Q: What does RPBE//rev-vdW-DF2 give for Ru(Me-amd)2(CO)2 adsorbed on Ru(10-15) precovered with 17.7 Si per nm² (1.69 nm² cell, Me-amd: N,N'-dimethylacetamidinate) (remark: the same calculation in rev-vdW-DF2 missed its lab check on clean surfaces; the layer is metastable)?
A: The adsorption energy (negative if bound) is -0.13 eV.

Q: What does optB88-vdW//rev-vdW-DF2 give for NO on the (111) surface of iridium precovered with 7.8 CO species per nm² (supercell area of 1.03 nm²) (remark: the same calculation in rev-vdW-DF2 missed its lab check on clean surfaces)?
A: The adsorption energy (negative if bound) is -1.75 eV and the change in adsorption energy from the clean surface (positive if weaker) is 0.40 eV.

Q: What does RPBE//rev-vdW-DF2 give for Pt(CH2CHCH2)2 adsorbate on the Si-terminated (011) surface of PtSi (axis setting b < a < c) precovered with 15.8 Si atoms per nm² (supercell area of 1.58 nm²) (remark: the same calculation in rev-vdW-DF2 missed its lab check on clean surfaces; the surface itself rearranges; the search may have missed a lower arrangement of the layer)?
A: The adsorption energy (negative if bound) is -1.56 eV.

Task: estimate the r2SCAN+rVV10//rev-vdW-DF2 result for IrCl(CO)3 adsorbed on Si-terminated IrSi(011) (axes b < a < c) precovered with 3.8 N(CH3)2 per nm² (supercell area of 1.57 nm²) (remark: the same calculation in rev-vdW-DF2 missed its lab check on clean surfaces; it may split as it lands).
Answer: adsorption energy (negative if bound) -2.88 eV